At the HSE06+D3(BJ) level, 1T-PtSe₂ (+1% [112̄0] uniaxial strain) (remark: doubtful: it relaxed to a cell whose proportions differ from the given one's by over 8%) shows a density of states within about 0.2 eV of the Fermi energy of 0.180 states/eV per atom, a mean Fermi speed of 3.944 10⁵ m/s, an energy difference ΔE with respect to the unstrained lattice of 0.940 meV atom⁻¹ and an applied uniaxial stress (σ > 0 for tension) of 1.556 GPa.
At the r2SCAN+rVV10 level, Co2RuSi2 [I4/mmm] (+2% biaxial strain in the (001) plane) shows a density of states within about 0.2 eV of the Fermi energy of 0.535 states/eV per atom, a spin polarisation in the vicinity of the Fermi level of -66.16 % and a maximum local spin moment of 1.381 μ_B.
According to HSE12, V2MoPd [P4/nmm] has a density of states within about 0.2 eV of the Fermi energy of 0.402 states/eV per atom.
At the DFT-PBEsol level, NbAs [R3m, no. 160] (at the lattice parameters of ZrAs) shows a density of states within about 0.2 eV of the Fermi energy of 1.026 states/eV per atom, a mean Fermi speed of 2.948 10⁵ m/s, an intraband plasma frequency ω_p (isotropic average) of 3.831 eV, a basal-plane Drude plasma energy ħω_p of 3.781 eV, a Drude plasma energy ħω_p along the c axis of 3.930 eV and a mean ρ_0 × λ over crystal directions of 10.82 10⁻¹⁶ Ω m².
According to OFR2, Zn₂Ru₂CaB [P4/mmm, no. 123] has a density of states within about 0.2 eV of the Fermi energy of 0.672 states/eV per atom.
According to optB86b-vdW, PdNb₂ [I4/mcm, no. 140] has a density of states within about 0.2 eV of the Fermi energy of 1.120 states/eV per atom.
At the LDA (VWN) level, Al₃C [R3̄m, no. 166] shows a density of states within about 0.2 eV of the Fermi energy of 0.243 states/eV per atom and a mean Fermi speed of 8.618 10⁵ m/s.
At the DFT-HSE06 level, Nb₂MoCN₂ [I4/mmm, no. 139] shows a density of states within about 0.2 eV of the Fermi energy of 0.402 states/eV per atom.